First-principles data

| formula | system | method | remark | result |
|---|---|---|---|---|
| low-density amorphous InGaZnO4 (5.24 g/cm³) | metal with a share of the trapped electrons at interstitial H (charge -1; with two electrons trapped on metals) | LAK ΔSCF on r2SCAN geometries | not checked against measurements; a learned potential made the glass; most sites include a lasting rearrangement of the glass; most sites are probably less stable than at charge +1 | scatter (1σ) of the core-level Ga 2p binding-energy shift (over 10 sites where that is Ga) 0.19 eV |
| amorphous indium-gallium oxide (3:1 In:Ga) | nearest metal to an H on metal at an O vacancy holding one H (charge -1; with two electrons trapped on metals) | LAK ΔSCF on r2SCAN geometries | not checked against measurements; a learned potential made the glass; most sites may ionize in a larger cell; some sites include a lasting rearrangement of the glass; most sites are probably less stable than at charge +1 | scatter (1σ) of the core-level Ga 2p binding-energy shift (over 5 sites where that is Ga) 0.18 eV |